At the r²SCAN with HSE06 band edges level, a Mg atom occupying an Al lattice site (Mg_Al) in AlVO4 (aluminum orthovanadate) (P-1) (2i site, fractional coordinates 0.46, 0.38, 0.71, growth regime where this defect forms most readily) (remark: further charges may be stable) shows a formation energy in the +1 charge state with the Fermi level at the valence band maximum of 2.17 eV, a formation energy in the 0 charge state with the Fermi level at the valence band maximum of 1.90 eV and a formation energy in the -1 charge state with the Fermi level at the valence band maximum of 3.06 eV.